Computed values

Crystal & Symmetry & System & Functional & Remark & Result \\
\hline
PdTe4 & P-1, No. 2 & H_{i}^0 center, 30-atom cell & r2SCAN+D3(BJ) & - & electronic density of states near the Fermi level (within about 0.4 eV) 0.483 states/eV per atom \\
InGa4N5 & Imm2 & - & r2SCAN meta-GGA & - & a 3.240 Å; unit-cell edge length b 16.29 Å; c 4.594 Å \\
Ti2Hf4CN5 & P1, No. 1 & v_{Hf}^0 center (site 2 of 4), 24-atom cell, from the pure elements & r2SCAN meta-GGA & - & energy of formation 2.95 eV \\
NiPdF2 & R-3m, No. 166 & (11-20) facet, 4.3 Å film & HSE06 hybrid DFT & - & magnetization M 0.50 μB per atom \\
W3HfN2 & P4mm, No. 99 & Bi_{W} center (site 3 of 3), 16.7% Bi & r2SCAN meta-GGA & - & a 3.208 Å; c 7.905 Å; volume change per atom 7.857 % \\
W2STe3 & Pm, No. 6 & two-dimensional (2D) nanosheet, 1 layer & r2SCAN+rVV10 & doubtful & workfunction 5.04 eV \\
Pd4Te & P-421c & (001) surface, 8.6 Å film & rVV10 & - & calculated VBM–CBM gap 0.00 eV \\
Zn3BeTe4 & I-42m, No. 121 & (1 0 0) facet, 8.9 Å film & r2SCAN meta-GGA & - & EA 4.45 eV \\
TiAl3-type InPd3 & - & Sn_{Pd} center (site 2 of 2), 1 in 24 & r2SCAN meta-GGA & doubtful & energy of substitution 0.33 eV \\
YCu3O4 & Pm-3n & - & HSE06 hybrid DFT & - & electronic density of states near the Fermi level (within about 0.4 eV) 0.294 states/eV per atom \\
Sb6Se2Te7 & Cm, No. 8 & - & SevenNet-0+D3(BJ) (machine-learned potential) & without LO-TO splitting & highest optical phonon frequency at Γ 175 1/cm \\
ScBN2 & C2/m & - & rev-vdW-DF2 & - & calculated VBM–CBM gap 0.00 eV \\
Ge2Si3C3 & Pm, No. 6 & N_{C} center (site 1 of 3), 1 in 12 & HSE06 hybrid DFT & - & energy of substitution 0.50 eV \\
CaLa2Ir & R-3m & - & DFT (PBEsol) & without LO-TO splitting & highest optical phonon frequency at Γ 136 1/cm \\
Al5As2Sb3 & Cm, No. 8 & (0 1 0) facet, 4.2 Å film & DFT (PBEsol) & - & surface energy per unit area 0.56 J/m2 \\
Fe2Co2Ni5Au3 & Cm & - & HSE06 hybrid DFT & - & electronic density of states near the Fermi level (within about 0.4 eV) 0.295 states/eV per atom; spin polarisation in the vicinity of the Fermi level -30.42 %; largest local magnetic moment (spin contribution) 3.458 μB \\
NiPt3Fe2 & P4/mmm, No. 123 & - & HSE06 hybrid DFT & - & electronic density of states near the Fermi level (within about 0.2 eV) 0.406 states/eV per atom; spin polarisation in the vicinity of the Fermi level -47.75 %; largest local magnetic moment (spin contribution) 3.457 μB \\
HfZrMoZn & F-43m & - & v2-sregTM & - & electronic density of states near the Fermi level (within about 0.2 eV) 0.884 states/eV per atom; mean Fermi speed 3.552 10⁵ m/s \\
MgIn2Ga2 & P4/mbm & - & DFT (PBEsol) & - & formation energy -0.01 eV atom⁻¹ \\
BiAgAuSe3 & P21/m, No. 11 & - & r2SCAN meta-GGA & - & electronic density of states near the Fermi level (within about 0.4 eV) 0.376 states/eV per atom \\
ScTi5Co6 & Immm & (001) surface, 12.6 Å film & r2SCAN meta-GGA & doubtful & workfunction 4.27 eV \\
Nb2TiSi3Ge3 & C2, No. 5 & - & SG4 & - & electronic density of states near the Fermi level (within about 0.4 eV) 0.302 states/eV per atom; energy of mixing ΔE_mix (reference states: TiNb2Ge6 and TiNb2Si6, both in space group C222) 20.27 meV per atom \\
PbS2 & Pa-3, No. 205 & Al_{Pb} center, 1 in 16 & AM05 & doubtful: it includes the strain energy of another functional's geometry & energy of substitution -0.05 eV \\
Mo2S2SeTe & Pm, No. 6 & - & MACE-MPA-0+D3(BJ) (machine-learned potential) & - & formation energy -0.71 eV atom⁻¹ \\
BaIrP & P213 & - & DFT-LDA & - & electronic density of states near the Fermi level (within about 0.4 eV) 0.313 states/eV per atom \\
YCuSTe & P21/c & (010) surface, 11.0 Å film & r2SCAN+rVV10 & - & calculated VBM–CBM gap 0.64 eV \\
YLa3Te4O4 & C2, No. 5 & - & DFT (PBEsol) & - & electronic density of states near the Fermi level (within about 0.4 eV) 0.223 states/eV per atom; energy of mixing ΔE_mix (reference states: LaTeO and YTeO, both in space group Cmce) 5.493 meV per atom \\
PbSnTi4Ta2 & C2, No. 5 & - & r2SCAN meta-GGA & - & ρ 9.932 g/cm3; mean nearest-neighbour (NN) spacing 2.701 Å; a 12.91 Å; unit-cell edge length b 7.422 Å; c 7.541 Å; β (conventional cell) 125.5 ° \\
Ga4Ni3RuY2 & P-4m2, No. 115 & Zn_{Ga} center (site 2 of 3), 1 in 16 & SevenNet-l3i5 (machine-learned potential) & - & energy of substitution 0.40 eV \\
TaMoRuCo4Rh & Amm2 & - & MACE-MPA-0 (machine-learned potential) & - & formation energy -0.16 eV atom⁻¹ \\
BiCd2YO6 & R3, No. 146 & v_{Bi}^0 center, 40-atom cell, from the pure elements & HSE06 hybrid DFT & doubtful: it includes the strain energy of another functional's geometry & energy of formation 11.37 eV \\
Ni3PtS4 & Fmmm & - & r2SCAN meta-GGA & - & ρ 6.330 g/cm3; mean nearest-neighbour (NN) spacing 2.204 Å; a 6.552 Å; unit-cell edge length b 6.806 Å; c 11.75 Å; average distance d_avg from Pt to the 4 nearest atoms 2.311 Å \\